Calculated properties

PBE run on ordered W0.5Mo0.5N (P-6m2, #187), P-6m2 configuration, 6% heteroatomic pairs (remark: doubtful: it includes the strain energy of another functional's geometry) finished: energy per atom referenced to the P-6m2-ordered phase with 12% unlike pairs = 2.043 meV/atom